DFT results

1. Pt3ZrMg2 (P-3m1), neutral Pt vacancy (V_Pt) (next to 5 Mg and 3 Zr), 36-atom cell, from the pure elements: r2SCAN+SOC (remark: doubtful: it includes the strain energy of another functional's geometry) defect formation energy 1.53 eV
2. ordered Ba0.5Sr0.5Al2 (F-43m), neutral Ba vacancy (V_Ba), 24-atom cell, from the pure elements: LAK (remark: doubtful: it includes the strain energy of another functional's geometry) defect formation energy 1.86 eV
3. GaAl2N2P (P1), neutral Al vacancy (site 2 of 4), 24-atom cell, from the pure elements: r2SCAN defect formation energy 3.75 eV
4. Sn3AlIr4La2 (P-4m2), neutral Al-on-Ir antisite (Al_Ir) (site 3 of 3), 30-atom cell, from the pure elements: vdW-DF-C09 (remark: doubtful: it includes the strain energy of another functional's geometry) defect formation energy 0.46 eV
5. AgPdS4 (P2/c), neutral S-on-Pd antisite (S_Pd), 24-atom cell, from the pure elements: PBEsol (remark: doubtful: the cell's symmetry or starting geometry may have kept it from a lower structure) defect formation energy 1.51 eV
6. Bi4RhLa2 (P-4m2), neutral La self-interstitial (La_i), 28-atom cell, from the pure elements: r2SCAN defect formation energy -0.43 eV
7. GaZn2CuSe4 (R3m), neutral Zn-on-Cu antisite (Zn_Cu), 32-atom cell, from the pure elements: r2SCAN defect formation energy -0.76 eV
8. Fr2AsOF5 (I4mm), neutral F vacancy (V_F) (site 1 of 2), 36-atom cell, from the pure elements: PBEsol (remark: doubtful: the cell isn't fully relaxed) defect formation energy 3.92 eV
9. Ti4SnSiN2 (P-6m2), neutral Si-on-Sn antisite, 32-atom cell, from the pure elements: r2SCAN defect formation energy -0.37 eV
10. Ge7C (Imm2), neutral interstitial Cu atom (Cu_i), 32-atom cell, C-rich: PBEsol+D3 (remark: doubtful: it includes the strain energy of another functional's geometry) defect formation energy 0.68 eV
11. InSr2SbO6 (C2/m), neutral Sr vacancy (V_Sr), 30-atom cell, from the pure elements: PBEsol defect formation energy 9.34 eV
12. Al4Ga2AsSb5 (P3m1), neutral Al vacancy (V_Al) (site 2 of 4), 36-atom cell, from the pure elements: HSE06 (remark: doubtful: it includes the strain energy of another functional's geometry) defect formation energy 3.18 eV
13. Zr3Ta5C8 (C2/m), neutral Ta vacancy (site 3 of 3), 48-atom cell, from the pure elements: rev-vdW-DF2 (remark: doubtful: it includes the strain energy of another functional's geometry) defect formation energy 7.51 eV
14. Hf2PbSrO6 (Imm2), neutral O vacancy (V_O) (site 1 of 3), 30-atom cell, from the pure elements: HSE06 defect formation energy 6.10 eV
15. Zn5HgSe6 (R3), neutral Hg-on-Se antisite (Hg_Se) (site 3 of 4), 24-atom cell, from the pure elements: LDA (remark: doubtful: it includes the strain energy of another functional's geometry) defect formation energy 4.23 eV
16. Cu2Sr3Ge3 (Cmcm), neutral Sr vacancy (V_Sr) (9-fold site), 32-atom cell, from the pure elements: PBEsol (remark: doubtful: it relaxed to a cell whose proportions differ from the given one's by over 8%) defect formation energy 2.43 eV
17. Hf4SSe4Te3 (P1), neutral Hf vacancy (next to 2 S and 4 Se), 24-atom cell, from the pure elements: rVV10 (remark: doubtful: it relaxed to a cell whose proportions differ from the given one's by over 8%) defect formation energy 5.94 eV
18. palladous chloride (PdCl2), neutral Pd vacancy (V_Pd) in a sheet, 36-atom cell, Pd-rich: HSE06 defect formation energy 3.25 eV
19. SnPbSeTe (P2/m), neutral Sn vacancy (V_Sn), 32-atom cell, from the pure elements: PET-MAD-S 1.6 (machine-learned potential) defect formation energy 0.43 eV
20. SrMg2In6 (Immm), neutral Sr vacancy, 36-atom cell, from the pure elements: LDA (remark: doubtful: it includes the strain energy of another functional's geometry) defect formation energy 2.71 eV
21. SnSi7Ge8 (Pmm2), neutral Si vacancy (site 3 of 5), 32-atom cell, from the pure elements: r2SCAN defect formation energy 2.69 eV
22. TaIrRh (P63/mmc), neutral Rh vacancy, 36-atom cell, from the pure elements: N12 (remark: doubtful: it includes the strain energy of another functional's geometry) defect formation energy 1.06 eV
23. PtTiSe3Te (P3m1), neutral interstitial H atom (H_i), 24-atom cell, from the pure elements: MACE-MPA-0 (machine-learned potential) (remark: doubtful: it includes the strain energy of another functional's geometry) defect formation energy 0.59 eV
24. PtCo2Y5 (Fmmm), neutral Pt vacancy (V_Pt), 32-atom cell, from the pure elements: PBEsol defect formation energy 3.73 eV